Formula & Space group & System & Method & Remark & Result \\
\hline
tetragonal BaPtGe$_{3}$ & I4mm & structure optimized with r2SCAN & LAK + Boltzmann transport with a constant mean free path & the same calculation in r2SCAN missed its lab check & apparent carrier density from the size of the mean Hall coefficient at 295 K 4.73 ×10²² cm⁻³; Hall mobility at 295 K per nm of mean free path 0.737 cm²/(V s) \\
monoclinic RbTe$_{6}$ & C2/c & r2SCAN-relaxed structure, b < a < c & LAK + Boltzmann transport with a constant mean free path & the same calculation in r2SCAN missed its lab check; without dispersion, so weakly bound layers or chains may lie too far apart; so anisotropic that a polycrystal's value can lie far from the mean; numerically unsure, as it hardly conducts in one direction & apparent carrier density from the size of the mean Hall coefficient at 295 K 0.170 ×10²² cm⁻³ \\
orthorhombic LiCa$_{2}$Si$_{3}$ & Pnnm & r2SCAN-optimized geometry with lattice parameters c < a < b & LAK + Boltzmann transport with a constant mean free path & the same calculation in r2SCAN missed its lab check; so anisotropic that a polycrystal's value can lie far from the mean; numerically unsure, as it hardly conducts in one direction & apparent carrier density from the size of the mean Hall coefficient at 295 K 0.493 ×10²² cm⁻³ \\
filled skutterudite LaOs$_{4}$As$_{12}$ & - & structure optimized with r2SCAN & PBEsol + Boltzmann transport with a constant mean free path & the same calculation in r2SCAN missed its lab check & apparent carrier density from the size of the mean Hall coefficient at 295 K 0.402 ×10²² cm⁻³; Hall mobility at 295 K per nm of mean free path 5.06 cm²/(V s) \\
AuCu3-type LuPd$_{3}$ & - & structure optimized with r2SCAN & r2SCAN + Boltzmann transport with a constant mean free path & this method missed its lab check & apparent carrier density from the size of the mean Hall coefficient at 295 K 2.00 ×10²² cm⁻³; Hall mobility at 295 K per nm of mean free path 2.32 cm²/(V s) \\
orthorhombic Nb$_{2}$B$_{3}$ & Cmcm & r2SCAN-optimized geometry with lattice parameters c < a < b & HSE06 + Boltzmann transport with a constant mean free path & the same calculation in r2SCAN missed its lab check & apparent carrier density from the size of the mean Hall coefficient at 295 K 12.6 ×10²² cm⁻³; Hall mobility at 295 K per nm of mean free path 0.451 cm²/(V s) \\
hexagonal LaPdCd & P-62m & structure optimized with r2SCAN & r2SCAN + Boltzmann transport with a constant mean free path & this method missed its lab check & apparent carrier density from the size of the mean Hall coefficient at 295 K 5.05 ×10²² cm⁻³; Hall mobility at 295 K per nm of mean free path 0.689 cm²/(V s) \\
Pd7Ga3 & C2/m & r2SCAN structure, axes b < c < a & r2SCAN + Boltzmann transport with a constant mean free path & this method missed its lab check; the bands' parts of the mean Hall coefficient nearly cancel, so unequal scattering could change even its sign; so anisotropic that a polycrystal's value can lie far from the mean & apparent carrier density from the size of the mean Hall coefficient at 295 K 13.0 ×10²² cm⁻³; Hall mobility at 295 K per nm of mean free path 0.251 cm²/(V s) \\
Lu2Au2In & P4/mbm & r2SCAN structure & PBEsol + Boltzmann transport with a constant mean free path & the same calculation in r2SCAN missed its lab check; so anisotropic that a polycrystal's value can lie far from the mean & apparent carrier density from the size of the mean Hall coefficient at 295 K 5.16 ×10²² cm⁻³; Hall mobility at 295 K per nm of mean free path 0.767 cm²/(V s) \\
orthorhombic CaAg$_{2}$ & Imma & r²SCAN geometry, a < b < c setting & r2SCAN + Boltzmann transport with a constant mean free path & this method missed its lab check & apparent carrier density from the size of the mean Hall coefficient at 295 K 1.51 ×10²² cm⁻³; Hall mobility at 295 K per nm of mean free path 2.72 cm²/(V s) \\
BaAu2Sn2 & P4/nmm & r2SCAN structure & PBEsol + Boltzmann transport with a constant mean free path & the same calculation in r2SCAN missed its lab check; so anisotropic that a polycrystal's value can lie far from the mean & apparent carrier density from the size of the mean Hall coefficient at 295 K 2.62 ×10²² cm⁻³; Hall mobility at 295 K per nm of mean free path 1.50 cm²/(V s) \\
orthorhombic TaOsTe$_{4}$ & Pmn2$_{1}$ & r²SCAN geometry, a < b < c setting & r2SCAN + Boltzmann transport with a constant mean free path & this method missed its lab check; without dispersion, so weakly bound layers or chains may lie too far apart; so anisotropic that a polycrystal's value can lie far from the mean & apparent carrier density from the size of the mean Hall coefficient at 295 K 0.303 ×10²² cm⁻³; Hall mobility at 295 K per nm of mean free path 3.13 cm²/(V s) \\
tetragonal Y$_{2}$Ni$_{2}$In & P4/mbm & structure optimized with r2SCAN & r2SCAN + spin-orbit coupling + Boltzmann transport with a constant mean free path & the same calculation in r2SCAN missed its lab check & apparent carrier density from the size of the mean Hall coefficient at 295 K 13.7 ×10²² cm⁻³; Hall mobility at 295 K per nm of mean free path 0.289 cm²/(V s) \\
orthorhombic HfCuSi & Pnma & r2SCAN-relaxed structure, b < a < c & r2SCAN + Boltzmann transport with a constant mean free path & this method missed its lab check & apparent carrier density from the size of the mean Hall coefficient at 295 K 2.33 ×10²² cm⁻³; Hall mobility at 295 K per nm of mean free path 1.45 cm²/(V s) \\
ruthenium & - & structure optimized with r2SCAN & r2SCAN + Boltzmann transport with a constant mean free path & this method missed its lab check & apparent carrier density from the size of the mean Hall coefficient at 295 K 24.4 ×10²² cm⁻³; Hall mobility at 295 K per nm of mean free path 0.555 cm²/(V s) \\
hexagonal WNiP$_{2}$ & P6$_{3}$/mmc & structure optimized with r2SCAN & r2SCAN + Boltzmann transport with a constant mean free path & this method missed its lab check; the bands' parts of the mean Hall coefficient nearly cancel, so unequal scattering could change even its sign & apparent carrier density from the size of the mean Hall coefficient at 295 K 2.09 ×10²² cm⁻³; Hall mobility at 295 K per nm of mean free path 1.41 cm²/(V s) \\
hexagonal Pt$_{2}$Sn$_{3}$ & P6$_{3}$/mmc & structure optimized with r2SCAN & HSE06 + Boltzmann transport with a constant mean free path & the same calculation in r2SCAN missed its lab check; so anisotropic that a polycrystal's value can lie far from the mean & apparent carrier density from the size of the mean Hall coefficient at 295 K 12.3 ×10²² cm⁻³; Hall mobility at 295 K per nm of mean free path 0.340 cm²/(V s) \\
tetragonal LaNiSi & I4$_{1}$md & structure optimized with r2SCAN & PBEsol + Boltzmann transport with a constant mean free path & the same calculation in r2SCAN missed its lab check & apparent carrier density from the size of the mean Hall coefficient at 295 K 3.54 ×10²² cm⁻³; Hall mobility at 295 K per nm of mean free path 0.834 cm²/(V s) \\
Ir2ZnB2 & I4/mmm & crystal structure from r2SCAN & HSE06 + Boltzmann transport with a constant mean free path & the same calculation in r2SCAN missed its lab check; so anisotropic that a polycrystal's value can lie far from the mean & apparent carrier density from the size of the mean Hall coefficient at 295 K 0.214 ×10²² cm⁻³; Hall mobility at 295 K per nm of mean free path 6.59 cm²/(V s) \\
LaRhIn2 & Cmcm & r2SCAN structure, axes a < c < b & LAK + Boltzmann transport with a constant mean free path & the same calculation in r2SCAN missed its lab check & apparent carrier density from the size of the mean Hall coefficient at 295 K 4.58 ×10²² cm⁻³; Hall mobility at 295 K per nm of mean free path 0.670 cm²/(V s) \\
beta-LuAlB$_{4}$ & - & r2SCAN-optimized geometry with lattice parameters c < a < b & r2SCAN + Boltzmann transport with a constant mean free path & this method missed its lab check; the bands' parts of the mean Hall coefficient nearly cancel, so unequal scattering could change even its sign; so anisotropic that a polycrystal's value can lie far from the mean & apparent carrier density from the size of the mean Hall coefficient at 295 K 5.57 ×10²² cm⁻³; Hall mobility at 295 K per nm of mean free path 0.514 cm²/(V s) \\
orthorhombic TaSn$_{2}$ & Fddd & r²SCAN geometry, a < b < c setting & LAK + Boltzmann transport with a constant mean free path & the same calculation in r2SCAN missed its lab check & apparent carrier density from the size of the mean Hall coefficient at 295 K 4.45 ×10²² cm⁻³; Hall mobility at 295 K per nm of mean free path 0.746 cm²/(V s) \\
trigonal YAl$_{2}$Ge$_{2}$ & P-3m1 & structure optimized with r2SCAN & LAK + Boltzmann transport with a constant mean free path & the same calculation in r2SCAN missed its lab check; so anisotropic that a polycrystal's value can lie far from the mean & apparent carrier density from the size of the mean Hall coefficient at 295 K 1.37 ×10²² cm⁻³; Hall mobility at 295 K per nm of mean free path 2.53 cm²/(V s) \\
YRu4Sn6 & I-42m & r2SCAN structure & r2SCAN + Boltzmann transport with a constant mean free path & this method missed its lab check & apparent carrier density from the size of the mean Hall coefficient at 295 K 1.25 ×10²² cm⁻³; Hall mobility at 295 K per nm of mean free path 1.27 cm²/(V s) \\